According to HSE, Ra3BiO3Br3 [R3m] has a calculated least direct gap of 5.18 eV and a calculated band gap with spin-orbit coupling of 4.96 eV.

At the r²SCAN+U+rVV10 level, Tl2FeAuCl6 [I4/mmm] shows a density of 5.76 g/cm³ and an energy above competing phases of 78 meV/atom.

At the r²SCAN+rVV10 with independent particles and HSE06's gap, at long wavelengths level, CsTlCl3 [Fm-3m] (gap: HSE06, wavelength: 1064, thickness: 500) shows a long-wave refractive index by independent particles of 2.07 and a long-wave birefringence by independent particles of 0.000.

According to HSE06+D3, MgPtO2(OH)2 [Pm] has a net magnetic moment of 0.0 μB/atom.

At the r²SCAN+U level, LiFePdF6 [P312] shows a density of 4.38 g/cm³ and an energy above competing phases of 57 meV/atom.

At the GGA-PBE level, NaCrO3 [C2/c] shows a density of 2.92 g/cm³, an energy above competing phases of 54 meV/atom and a cohesive energy of 4.81 eV/atom.

According to r²SCAN, CoFeO2 [Aem2] has a density of 5.27 g/cm³, a cohesive energy of 4.93 eV/atom and a states at Fermi level of 0.10 per eV per atom.

According to HSE, Mg2ZrBr6 [P3m1] has a calculated least direct gap of 1.76 eV.

At the r²SCAN+U level, Mg6NiO8 [Fm-3m] shows a net magnetic moment of 0.0 μB/atom.

According to r²SCAN+U, SrTi2O4 [Cmcm] has a density of 4.97 g/cm³ and an energy above competing phases of 6 meV/atom.

At the PBEsol+U+V level, VSbO4 [I41md] (element: V) shows a mean U by linear response of 6.36 eV, a mean V to the ligands by linear response of 1.22 eV and a d share of the valence-band top by PBEsol+U+V of 22 %.

According to r²SCAN+rVV10, RbTlBi2S4 [R-3m] has a formation energy of -0.7 eV/atom.

According to GGA-PBE, Th3Ni3Sb4 [I-43d] has a volume of 22 Å³/atom.

At the HSE level, KMn2Zn2As3 [P4mm] shows a net magnetic moment of 0.0 μB/atom.

According to r²SCAN, CaNi4B [P6/mmm] has a bulk modulus of 151 GPa.

At the r²SCAN+rVV10 level, Si4As2O11 [Cm] shows a formation energy of -2.5 eV/atom.

At the rev-vdW-DF2 level, PdTa2S6 [C2/m] shows a net magnetic moment of 0.0 μB/atom.

At the r²SCAN level, Y6Fe7Al5 [R-3m] (remark: the magnetic order is undecided) shows a net magnetic moment of 0.7 μB/atom.

At the r²SCAN+D4 level, WO3 [P212121] shows a net magnetic moment of 0.0 μB/atom.

At the GGA-PBE level, Cr4MnCoC2 [Pmc21] shows a volume of 10 Å³/atom.

At the r²SCAN level, Au3TlIn8 [Pm-3m] shows a volume of 25 Å³/atom.

At the r²SCAN level, Na2B4O6(C2O4) [P1] shows an electronic permittivity by r2SCAN of 2.28.

At the r²SCAN+rVV10 level, Bi2HgTe4 [P-3m1] shows a formation energy of -0.2 eV/atom.

According to r²SCAN+U, CsFe2F6 [Imma] has a calculated least direct gap of 0.76 eV.

At the r²SCAN level, a (01-18) slab of Ta2GaC [R3m] shows a surface energy of 2.5 J/m2.

According to r²SCAN, VPd2 [Immm] has a density of 10.12 g/cm³, an energy above competing phases of -54 meV/atom, a cohesive energy of 4.60 eV/atom and a states at Fermi level of 0.63 per eV per atom.

According to r²SCAN+D4, Nb3I7 [P-1] has a density of 5.62 g/cm³ and an energy above competing phases of 47 meV/atom.

According to r²SCAN, TaVC [P3m1] has a shear modulus of 126 GPa and a Young's modulus of 323 GPa.

At the r²SCAN+D4 level, N2S3ClF [P21] shows a calculated band gap of 1.9 eV.

At the HSE level, BaS [Pm-3m] shows a calculated least direct gap of 2.55 eV. In experiments on BaS (NaCl structure, Fm-3m), the smallest direct gap is 3.94 eV (2 K, at X).

According to r²SCAN, Lu3Pt4Ge4 [Immm] has a volume of 18 Å³/atom.

At the HSE level, Na2TiN2 [I-42d] shows a volume of 13 Å³/atom.